| Crystal | Symmetry | Functional | Elastic shear modulus [GPa] | Young's modulus E [GPa] |
|---|---|---|---|---|
| monoclinic Hf₁₈MgLi₅N₂₄ | Cm, no. 8 | DFT-r2SCAN | 170 | 409 |
| orthorhombic CsRbGa₂TaO₉As | P2₁2₁2₁, no. 19 | DFT-r2SCAN | 29 | 69 |
| tetragonal Mg₇Dy | I4/mmm, no. 139 | DFT-r2SCAN | 21 | 54 |
| orthorhombic NiTeO₃ | Pnma, no. 62 | r2SCAN+U | 66 | 166 |
| orthorhombic Be₂ZnTe₃ | Imm2, no. 44 | DFT-r2SCAN | 36 | 88 |
| trigonal Ir₃Ge₂ | P-3m1, no. 164 | DFT-r2SCAN | 75 | 202 |
| Y2Ti2O5S2 | I4/mmm | r2SCAN+rVV10 | 68 | 178 |
| monoclinic Nb₃Ta₂Cs₅O₁₀F₁₀ | Pc, no. 7 | DFT-r2SCAN | 26 | 69 |